| Compound | Case | Functional | Remark | Result |
|---|---|---|---|---|
| bare Cu(111) | reaction C2F3O2* + H2O → CF3COOH + OH* at a full inhibitor layer of CF3COOH (bound by CF3COOH → C2O2F3* + ½ H2; 6.1 per nm²), 1.48 nm² cell, gas at 10 Pa | transition-state theory on r2SCAN+rVV10 | this method missed its lab check on layers' densities and losses; includes a rearrangement of the surface | Arrhenius activation energy of the reaction from the adsorbed state (250 °C) 0.76 eV; log10 of the prefactor of the reaction from the adsorbed state in s⁻¹ (250 °C) 13.2; log10 of the rate constant of the reaction from the adsorbed state in s⁻¹ (250 °C) 5.8 |
| amorphous HfO2 with 6.7 OH/nm² | reaction Hf(NO3)4 → Hf(NO3)3* + NO3* at a full inhibitor layer of (dimethylamino)trimethylsilane (bound by SiMe3(NMe2) + H* → SiC3H9* + C2H7N; 2.5 per nm²), 1.19 nm² surface unit cell, gas-phase pressure of 10 Pa | transition-state theory on r2SCAN+rVV10 | not checked against measurements; from a constrained structure, not a true saddle; one patch of a glass that a learned potential made; the top may be a constrained point on the way into the layer; the top of the way in, as none of the reaction's own was located; with estimated vibrations | Arrhenius activation energy of the reaction from the adsorbed state (250 °C) 0.50 eV; log10 of the prefactor of the reaction from the adsorbed state in s⁻¹ (250 °C) 10.1; log10 of the rate constant of the reaction from the adsorbed state in s⁻¹ (250 °C) 5.3; log10 of the reverse rate constant in s⁻¹ (250 °C) 3.6; log10 of the forward rate per site in s⁻¹, ignoring the reverse reaction (250 °C) -2.9 |
| amorphous WO3 with 4.1 OH per nm² (a model of tungsten's native oxide), carrying the product of O-H* + Mo(NMe2)4 → O-Mo(NMe2)3* + HNMe2 | reaction Mo(NMe2)3* + H2 → MoH(NMe2)2* + HNMe2, 1.46 nm² surface unit cell, gas-phase pressure of 10 Pa | transition-state theory on rev-vdW-DF2//r2SCAN+rVV10 | not checked against measurements; one patch of a glass that a learned potential made; the precursor's own reaction is doubtful | Arrhenius activation energy of the reaction from the adsorbed state (250 °C) 0.91 eV; log10 of the rate constant of the reaction from the adsorbed state in s⁻¹ (250 °C) 1.1; log10 of the reverse rate constant in s⁻¹ (250 °C) 5.3; Arrhenius activation energy of desorption of the gaseous product (250 °C) 1.05 eV; log10 of the rate constant of desorption of the gaseous product in s⁻¹ (250 °C) 7.2; log10 of the reaction probability per collision (250 °C) -11.7 |
| clean (0001) surface of ruthenium | reaction Ru(acac)2(CO)2 → Ru(acac)2(CO)* + CO* (Ru(acac)2(CO)2 = bis(acetylacetonato)dicarbonylruthenium) at a full inhibitor layer of butanethiol (bound by BuSH → C4H9S* + ½ H2; 5.7 per nm²), 1.57 nm² surface unit cell, gas-phase pressure of 10 Pa | transition-state theory on rev-vdW-DF2//r2SCAN+rVV10 | not checked against measurements; a surface atom is drawn up, over an unknown barrier; from a constrained structure, not a true saddle; with estimated vibrations | Arrhenius activation energy of the reaction from the adsorbed state (250 °C) 5.94 eV; log10 of the rate constant of the reaction from the adsorbed state in s⁻¹ (250 °C) -45.8; log10 of the reaction probability per collision (250 °C) -60.7 |
| TiN(100) (clean surface) | reaction C4H7O* + H2O → butanal + OH* at a full inhibitor layer of butanal (bound by butanal → C4H7O* + ½ H2; 5.6 per nm²), 1.78 nm² surface unit cell, gas-phase pressure of 10 Pa | transition-state theory on optB88-vdW//r2SCAN+rVV10 | r2SCAN+rVV10 missed its lab check on layers' densities and losses; includes a rearrangement of the surface | Arrhenius activation energy of the reaction from the adsorbed state (250 °C) 0.59 eV; log10 of the rate constant of the reaction from the adsorbed state in s⁻¹ (250 °C) 8.0 |
| OH/H-terminated Si(100)-(2×1) (one of each per dimer, all OH on the same side of the dimer row) | reaction O-H* + MoCl5 → O-MoCl4* + HCl, 1.18 nm² surface unit cell, gas-phase pressure of 10 Pa | transition-state theory on rev-vdW-DF2//r2SCAN+rVV10 | this method missed its lab check on sticking probabilities; a lower, reacted state exists; includes a surface proton's move; other bonds change too | Arrhenius activation energy of the reaction from the adsorbed state (250 °C) 0.73 eV; log10 of the rate constant of the reaction from the adsorbed state in s⁻¹ (250 °C) 7.6 |
| hydroxylated monoclinic ZrO2(-111), with 4.5 bridging OH per nm², carrying the product of Ru(C6H6)(chd) → Ru(C6H6)* + chd | reaction Ru(C6H6)* + H2 → Ru(H2)* + C6H6 (with the co-reactant's H-H bond parted), 1.33 nm² surface unit cell, gas-phase pressure of 10 Pa | transition-state theory on rev-vdW-DF2//r2SCAN+rVV10 | not checked against measurements; a lower path may exist | Arrhenius activation energy of the reaction from the adsorbed state (250 °C) 0.71 eV; log10 of the rate constant of the reaction from the adsorbed state in s⁻¹ (250 °C) 5.1; log10 of the reaction probability per collision (250 °C) -13.1 |
| bare W(110) | reaction [C4H9S]* + TaCl5 → Cl* + [C4H9S]TaCl4 at a full inhibitor layer of butanethiol (bound by BuSH → C4H9S* + ½ H2; 6.1 per nm²), less one molecule per cell,, 1.48 nm² cell, gas at 10 Pa | transition-state theory on r2SCAN+rVV10 | not checked against measurements; from a constrained structure, not a true saddle; other bonds change too; the adsorbed precursor is ionized, so this holds only at about one per cell; the reference layer relaxed to a lower form; the top may be a constrained point on the way into the layer; with estimated vibrations | Arrhenius activation energy of the reaction from the adsorbed state (400 °C) 0.88 eV; log10 of the prefactor of the reaction from the adsorbed state in s⁻¹ (400 °C) 12.4; log10 of the rate constant of the reaction from the adsorbed state in s⁻¹ (400 °C) 5.9 |